DFT results

We ran RPBE at r²SCAN's lattice on the Sc–H complex (Sc<sub>Hf</sub>–H<sub>i</sub>) in ferroelectric orthorhombic HfO<sub>2</sub> (charge 0, C1 symmetry, local vibrational mode: the 3rd highest of 3, a bend or wag of H across its bond to O) (remark: may lie within the host's longitudinal optical band) and found that its ω<sub>harm</sub> is 783 cm⁻¹.